When RhCl(CO)2(ads) → RhCl(CO)(ads) + CO(ads) on RhAl(110) (Al/Rh termination, Al precoverage 15.8 nm⁻²) (1.01 nm² cell) is calculated with harmonic transition-state theory on optB88-vdW//rev-vdW-DF2 (remark: the same calculation in rev-vdW-DF2 missed its lab check on clean surfaces' barriers; the surface itself rearranges; a bond is so stretched that an adsorbate may be little more than its pieces; an adsorbed state may be short-lived; it may split as it lands; the barrier may be far too high, as the path may not begin at the reactant's lowest pose; the saddle has no imaginary mode on a rigid slab; may be too fast, as any rise to the separated fragments isn't counted), the log10 of the forward rate constant in s⁻¹ at 200 °C is 10.9, the log10 of the forward rate constant in s⁻¹ at 300 °C is 11.1 and the log10 of the forward rate constant in s⁻¹ at 400 °C is 11.3.
We ran harmonic transition-state theory on optB88-vdW//rev-vdW-DF2 on IrH(PF3)4(ads) → Ir(PF3)4(ads) + H(ads) on Ir(111) at a NH precoverage of 5.6 nm⁻² (1.61 nm² cell) (remark: the same calculation in rev-vdW-DF2 missed its lab check on clean surfaces' barriers; the layer has a lower arrangement that the search missed; the search may have missed a lower arrangement of the layer; may be too fast, as any rise to the separated fragments isn't counted) and found that its log10 of the forward rate constant in s⁻¹ at 200 °C is 8.7, its log10 of the forward rate constant in s⁻¹ at 300 °C is 9.5, its log10 of the forward rate constant in s⁻¹ at 400 °C is 10.0 and its log₁₀ of the reaction probability per gas-surface collision at 300 °C, without blocking by the layer is -0.3.
We ran harmonic transition-state theory on RPBE//rev-vdW-DF2 on SiH2I2(a) → SiH2I(a) + I(a) on the Si-terminated (110) face of Mo5Si3 (remark: the barrier may be too low, as DFT didn't follow the whole path; it probably has a faster way to split) and found that its log10 of the forward rate constant in s⁻¹ at 200 °C is 8.4, its log10 of the forward rate constant in s⁻¹ at 300 °C is 9.2, its log10 of the forward rate constant in s⁻¹ at 400 °C is 9.7, its 300 °C reverse rate constant per site at unit coverages, log10(k/s⁻¹) is -1.3 and its common logarithm of the reaction probability per molecule striking the surface from the gas at 300 °C is -4.2.
We ran harmonic transition-state theory on RPBE//rev-vdW-DF2 on the reaction Al(CH3)2Cl* → Al(CH3)Cl* + CH3* on Al-terminated θ-CuAl2(001) precovered with 8.2 Cl per nm² (1.46 nm² cell) (remark: the surface itself rearranges; the layer rearranges into a higher form than its reference, and a lower one may exist; only an estimate, as no saddle converged; may be too fast, as any rise to the separated fragments isn't counted; the reactant is unbound in this method, so this means little) and found that its log10 of the forward rate constant in s⁻¹ at 200 °C is -25.3, its log10 of the forward rate constant in s⁻¹ at 300 °C is -19.2 and its log10 of the forward rate constant in s⁻¹ at 400 °C is -15.0.